Simulation summary

Compound  Symmetry  System  Theory  Result  experiment
Te4O9  R-3  Ag substituting for Te (6-fold site), 1 in 8  r²SCAN+D3(BJ)  cell parameter a 9.364 Å; cell parameter along the c axis 14.23 Å; average of the 6 shortest interatomic distances from the doping site 2.033 Å; atomic volume change ΔΩ/Ω$_{0}$ -0.725 %  -
Y3Cu2Ga7  C2/m  -  DFT (r2SCAN)  cell parameter a 9.388 Å; b 5.416 Å; cell parameter along the c axis 8.926 Å  -
tetragonal Sr$_{5}$Ge$_{3}$  #140  substitutional indium impurity at the germanium site (InGe) (8-fold site), on 1 of 12 sublattice sites  DFT (r2SCAN)  cell parameter a 8.180 Å; cell parameter along the c axis 15.98 Å; average of the 8 shortest interatomic distances from the doping site 3.584 Å; atomic volume change ΔΩ/Ω$_{0}$ 1.662 %  -
TaWS3Se  Pm  -  r²SCAN+D3(BJ)  cell parameter a 5.696 Å; b 3.281 Å; cell parameter along the c axis 12.40 Å  -
BaScP2O8  P-3m1  -  DFT (r2SCAN)  cell parameter a 5.278 Å; cell parameter along the c axis 7.428 Å  -
monoclinic W$_{3}$MoSe$_{3}$Te$_{5}$  #8  substitutional bismuth impurity at the selenium site (BiSe) (site 3 of 3), on 1 of 6 sublattice sites  r²SCAN+rVV10  cell parameter a 28.85 Å; b 3.463 Å; cell parameter along the c axis 5.958 Å; average of the 3 shortest interatomic distances from the doping site 2.870 Å; atomic volume change ΔΩ/Ω$_{0}$ 1.290 %  -
TiNb2  I4/mmm  -  DFT (r2SCAN)  cell parameter a 3.308 Å; cell parameter along the c axis 9.699 Å  -
cubic Ca$_{6}$TiO$_{8}$  #225  -  DFT (PBEsol)  cell parameter a 9.381 Å  -
orthorhombic AgC$_{2}$N$_{3}$  #62  substitutional magnesium impurity at the silver site (MgAg), on 1 of 8 sublattice sites  DFT (r2SCAN)  cell parameter a 15.77 Å; b 3.920 Å; cell parameter along the c axis 6.051 Å; average of the 2 shortest interatomic distances from the doping site 2.003 Å; atomic volume change ΔΩ/Ω$_{0}$ 6.080 %  -
tetragonal Ru$_{2}$Al$_{3}$  #139  substitutional antimony impurity at the ruthenium site (SbRu), on 1 of 10 sublattice sites  DFT (r2SCAN)  cell parameter a 3.126 Å; cell parameter along the c axis 14.34 Å; average of the 14 shortest interatomic distances from the doping site 2.904 Å; atomic volume change ΔΩ/Ω$_{0}$ 3.625 %  -
rhombohedral InGa$_{3}$P$_{3}$As  #160  substitutional antimony impurity at the arsenic site (SbAs), on 1 of 4 sublattice sites  DFT (r2SCAN)  cell parameter a 3.981 Å; cell parameter along the c axis 39.41 Å; average of the 4 shortest interatomic distances from the doping site 2.640 Å; atomic volume change ΔΩ/Ω$_{0}$ 1.594 %  -
tetragonal NbPd$_{8}$  #139  -  DFT (r2SCAN)  cell parameter a 8.295 Å; cell parameter along the c axis 3.938 Å; density ρ 11.57 g/cm³; average nearest-neighbour interatomic distance 2.726 Å; shortest interatomic distance 2.717 Å  -
ullmannite-type IrSbS  -  -  hybrid DFT (HSE06)  cell parameter a 6.036 Å; density ρ 10.45 g/cm³; average nearest-neighbour interatomic distance 2.463 Å; shortest interatomic distance 2.450 Å  a = 6.036 Å (pyrite type, 298 K, ordered), density 10.5 g/cm³ (tolovkite, calculated from X-ray cell)
monoclinic Ge$_{5}$Si  #4  -  hybrid DFT (HSE06)  cell parameter a 5.889 Å; b 6.987 Å; cell parameter along the c axis 5.901 Å; density ρ 5.352 g/cm³; average nearest-neighbour interatomic distance 2.447 Å; ∠(a, c) of the conventional cell 90.11 deg  -
monoclinic Cu$_{2}$Al$_{2}$S$_{3}$Te  #5  substitutional antimony impurity at the tellurium site (SbTe), on 1 of 4 sublattice sites  DFT (r2SCAN)  cell parameter a 12.04 Å; b 5.487 Å; cell parameter along the c axis 5.488 Å; average of the 4 shortest interatomic distances from the doping site 2.557 Å; atomic volume change ΔΩ/Ω$_{0}$ 0.245 %  -
tetragonal HfMo$_{2}$Ga$_{2}$  #127  -  DFT (r2SCAN)  cell parameter a 6.876 Å; cell parameter along the c axis 3.420 Å; density ρ 10.47 g/cm³; average nearest-neighbour interatomic distance 2.554 Å; shortest interatomic distance 2.431 Å  -
trigonal SnGe$_{10}$Si  #156  -  DFT (r2SCAN)  cell parameter a 4.052 Å; cell parameter along the c axis 19.88 Å  -
triclinic Sb$_{6}$Se$_{4}$Te$_{5}$  #2  -  r²SCAN+D3(BJ)  cell parameter a 4.170 Å; b 10.49 Å; cell parameter along the c axis 10.99 Å  -
orthorhombic TaTi$_{3}$Si$_{2}$Ge$_{2}$  #25  -  DFT (r2SCAN)  cell parameter a 3.633 Å; b 4.551 Å; cell parameter along the c axis 7.493 Å  -
cubic ZrTaCo$_{4}$  #216  substitutional titanium impurity at the zirconium site (TiZr), on 1 of 4 sublattice sites  DFT (r2SCAN)  cell parameter a 6.812 Å; average of the 16 shortest interatomic distances from the doping site 2.814 Å; atomic volume change ΔΩ/Ω$_{0}$ -1.429 %  -
hexagonal Ti$_{4}$BiN$_{2}$S  #187  substitutional tin impurity at the titanium site (SnTi) (site 1 of 2), on 1 of 16 sublattice sites  DFT (r2SCAN)  cell parameter a 3.281 Å; cell parameter along the c axis 12.29 Å; average of the 3 shortest interatomic distances from the doping site 2.547 Å; atomic volume change ΔΩ/Ω$_{0}$ 4.190 %  -
cubic HfPdAgAl  #216  substitutional lead impurity at the aluminum site (PbAl), on 1 of 8 sublattice sites  DFT (r2SCAN)  cell parameter a 6.502 Å; average of the 8 shortest interatomic distances from the doping site 2.949 Å; atomic volume change ΔΩ/Ω$_{0}$ 1.657 %  -
Cs3PtH5  P4/mbm  Rb substituting for Cs (14-fold site), 1 in 12  hybrid DFT (HSE06)  cell parameter a 8.224 Å; cell parameter along the c axis 6.230 Å; average of the 2 shortest interatomic distances from the doping site 2.978 Å; atomic volume change ΔΩ/Ω$_{0}$ -0.666 %  -
tetragonal TiS$_{2}$  #141  -  DFT (PBEsol)  cell parameter a 6.811 Å; cell parameter along the c axis 9.602 Å  -
UAs  Fm-3m  Y substituting for U, 1 in 16  DFT (PBEsol)  cell parameter a 5.690 Å; average of the 6 shortest interatomic distances from the doping site 2.849 Å; atomic volume change ΔΩ/Ω$_{0}$ 0.170 %  -
tetragonal Mg$_{2}$PdH$_{4}$  #139  -  DFT (r2SCAN)  cell parameter a 3.124 Å; cell parameter along the c axis 12.98 Å; density ρ 4.171 g/cm³; average nearest-neighbour interatomic distance 1.826 Å; mean separation ⟨d⟩ between palladium and its 2 closest neighbors 1.624 Å  -
hexagonal Ti$_{3}$Co$_{2}$Ga$_{3}$  #189  -  DFT (r2SCAN)  cell parameter a 6.639 Å; cell parameter along the c axis 2.967 Å; density ρ 6.902 g/cm³; average nearest-neighbour interatomic distance 2.527 Å; shortest interatomic distance 2.481 Å  -
rhombohedral CsTcCl$_{6}$  #166  substitutional potassium impurity at the cesium site (KCs), on 1 of 4 sublattice sites  DFT (r2SCAN)  cell parameter a 6.687 Å; cell parameter along the c axis 18.34 Å; average of the 12 shortest interatomic distances from the doping site 3.749 Å; atomic volume change ΔΩ/Ω$_{0}$ -1.129 %  -
NaLa2C3O9F  P-6m2  B substituting for C (site 1 of 2), 1 in 9  hybrid DFT (HSE06)  cell parameter a 5.107 Å; cell parameter along the c axis 8.707 Å; average of the 3 shortest interatomic distances from the doping site 1.354 Å; atomic volume change ΔΩ/Ω$_{0}$ 0.645 %  -
cubic SrAu$_{4}$In  #216  substitutional potassium impurity at the strontium site (KSr), with 12.5% potassium  DFT (r2SCAN)  cell parameter a 8.005 Å; average of the 16 shortest interatomic distances from the doping site 3.342 Å; atomic volume change ΔΩ/Ω$_{0}$ 0.050 %  -
triclinic MnBiAsO$_{5}$  #2  substitutional chromium impurity at the manganese site (CrMn), on 1 of 4 sublattice sites  DFT (r2SCAN)  cell parameter a 5.331 Å; b 6.999 Å; cell parameter along the c axis 6.905 Å; average of the 6 shortest interatomic distances from the doping site 2.150 Å; atomic volume change ΔΩ/Ω$_{0}$ 0.214 %  -
CaAlSi  I41md  Ga substituting for Si, 1 in 10  DFT (r2SCAN)  cell parameter a 4.252 Å; cell parameter along the c axis 14.70 Å; average of the 3 shortest interatomic distances from the doping site 2.467 Å; atomic volume change ΔΩ/Ω$_{0}$ 0.664 %  -